Calculated properties

Compound, Symmetry, System, Method, Remark, Result
amorphous In-Zn mixed oxide with a molar In-to-Zn ratio of 1:5, -, "O atom (bonded to 4 Zn; 3.68 Å from the defect) at interstitial H (charge +1; as a hydroxyl; nearest metals Zn at 2.2 Å, Zn at 2.4 Å, Zn at 2.5 Å, Zn at 2.6 Å and Zn at 3.0 Å)", HSE06 on r2SCAN geometries, such values missed their lab check; a learned potential made the glass; includes a lasting rearrangement of the glass, ¹⁷O quadrupole coupling constant (C_Q) 4.33 MHz
hydrolysis of the Ge-H bond of GeH2(GeH3)-H (a cluster model of germanium) by water assisted by NH3 in aqueous solution, -, "3 further explicit waters, etchant at 1 mol/L, direct path with no adduct", r2SCAN-D4/SMD//B3LYP-D4, this method missed its lab check, "Gibbs free energy of association of the separated reactants into the reactant complex at 25 °C 28.7 kJ/mol; ΔG_TS relative to the free reactants at 25 °C (Ge–O formed, Ge–H broken, H transferred) 131.1 kJ/mol; ΔG of the product complex vs. separated reactants (25 °C) 26.7 kJ/mol"
"amorphous multicomponent oxide with In, Ga and Zn cations in a mole ratio of 4:1:1", -, "Ga atom (bonded to 4 O; to 5 O without the defect; 2.31 Å from the defect) at an O vacancy (charge +2; the missing O was bonded to 3 In and 1 Ga; nearest metals Ga at 2.3 Å, In at 2.6 Å, In at 2.6 Å, In at 2.6 Å and Zn at 2.7 Å)", r2SCAN, "not checked against measurements; a learned potential made the glass; without the cell's charged background, about 0.2 eV higher per unit of positive charge; with the core hole its sign may differ", initial-state gallium 1s core-electron binding energy minus its mean value in the film without defects 0.30 eV; defect-induced initial-state shift in the Ga 1s binding energy of the same atom 0.33 eV
"(Mg, Hf) co-doped layered hexagonal AlN with 16.7% Mg and 16.7% Hf on the cation sites, layers held flat", -, "clamped to the wurtzite phase's (0001) plane at 0% biaxial strain, one quasi-random Al32Mg8Hf8N48 cell", HSE06 on r2SCAN+rVV10 geometries, not checked against measurements, "energy difference from the wurtzite film, E − E_film(wurtzite) 257.1 meV per formula unit"
"wurtzite CaO alloyed with Zn, 1 Zn for Ca in 16 formula units", -, "stress-free, space group Pm", HSE06 on r2SCAN+rVV10 geometries, not checked against measurements; the wurtzite cell's phonons weren't tested, calculated band-gap energy 4.5 eV
AlN (aluminum nitride), -, "nearest-neighbor Ca_Al–Be_Al pair, in its lowest form at each charge", r2SCAN, not checked against measurements, "lowest eigenvalue of the elastic dipole tensor in charge state -1, with the Fermi level at the VBM (positive for lattice expansion) 1.8 eV; middle principal elastic dipole moment at charge -1, Fermi level at VBM (sign convention: positive expands the crystal) 12.8 eV; largest principal value of the elastic dipole tensor in charge state -1 with the Fermi level at the VBM (positive for lattice expansion) 15.4 eV"
"Ti-substituted Pca2₁ Hf0.25Zr0.75O2, 3.12% of cation sites", -, "stress-free, one quasi-random Zr24Hf7TiO64 cell", r2SCAN, -, "mean static k value at fixed strain 26.2; low-frequency dielectric constant along [100], the long axis, at constant strain 22.1; strain-clamped static dielectric constant ε_bb 28.5; low-frequency dielectric constant along [001], the polar axis, at constant strain 28.1"
"GaAs(110), with one OH on each top Ga and one H on each top As", -, "etch step *Ga + *AsH + HF(g) + NH3(g) → *Ga-F + *AsH-H + NH3(g) (HF splitting its H-F bond over Ga and AsH, with NH3 as the proton's relay), 1.35 nm² cell", HSE06-D3(BJ)//r2SCAN+rVV10, "not checked against measurements; an adsorbed atom ends beneath the surface; the surface is metastable, as it has a lower form", "ΔE (separated reactants → separated products, best site) 0.11 eV"
TiB2 (titanium diboride), "P6/mmm, No. 191", "one Cl atom captured by the Ti monovacancy, Cl next to 6 B and 2 Ti, including the vacancy's formation, Cl taken from Cl2 gas, removed Ti referred to the pure element", RPBE on rescaled r2SCAN geometries, not checked against measurements, energy of solution ΔE_sol (ZPE not included) 10.23 eV; solution energy with zero-point vibrational energy (ZPVE) evaluated at the r2SCAN level 10.27 eV
"Ru/o-HfO2/Ru stack in short circuit ((111)-oriented Pca2_1 film, (0001)-oriented metal)", -, "6 cation planes thick, hcp Ru strained to fit the film, abrupt single-domain model, polarization counted from cubic fluorite, with 1/2 N added for each outermost cation at its top interface", LDA on r2SCAN+rVV10 geometries, "not checked against measurements; such voltages were far off in lab checks, mostly with the wrong sign", internal bias voltage at zero displacement field (top minus bottom electron barrier height) 0.23 V
gas-phase dissociative ionization e⁻ + Se(NMe2) → Se + NMe2⁺ (rearranged) + 2 e⁻, -, -, ωB97M-V//ωB97X-D3(BJ), not checked against measurements, thermochemical reaction threshold ΔE(0 K) 8.21 eV
second reaction intermediate for Si–N bond cleavage by HF in the silicon nitride cluster model SiF3-NHSiH3 in aqueous solution, -, "6 further explicit waters, etchant at 1 mol/L, associative path; at this point: adduct", B3LYP-D4/C-PCM, -, Si-N bond distance (bond to the leaving group) 1.905 Å
H2 adsorbed on bare GaN(10-10), -, "coverage 1.01 per nm², intact", RPBE-D3//r2SCAN+rVV10, "not checked against measurements; at best metastable, as a reacted form is lower in r2SCAN+rVV10", E_ads (negative for stable adsorption) -0.13 eV
(111) surface of iridium with 25% of its fcc hollows occupied by oxygen in a 2×2 superstructure, -, "surface Ir atom (bonded to 9 Ir, and to O of the adsorbate; 1.2 Å below the adsorbate-free surface's top heavy atom) beside intact adsorbed SiMe3(OH), coverage 0.98 per nm²", r2SCAN+rVV10, -, min. Ir-Ir bond distance 2.70 Å; longest Ir-Ir bond distance 2.74 Å; Ir(surface)-O(adsorbate) bond distance 2.20 Å
amorphous In-Ga mixed oxide with a molar In-to-Ga ratio of 2:1, -, "In atom (bonded to 6 O at 2.11 to 2.22 Å), defect-free, quenched sample 3", r2SCAN with semicore states, "such values missed their lab check, which had only other elements; a learned potential made the glass", C_Q (e²qQ/h) of ¹¹⁵In 131 MHz
Dy2O3, Ia-3, "substitutional Ni on the Dy site, Wyckoff 8a site, 6-fold coordinated by O, mean neighbour distance 2.28 Å", r2SCAN, -, "d_min(Ni–O), q = -3 1.86 Å; displacement of Ni from the lattice site in charge state -3 1.40 Å"